Within GGA-PBEsol, LaYTaNbO₈ (P2, #3) is found to have an average volume per atom of 12.8 Å3/atom.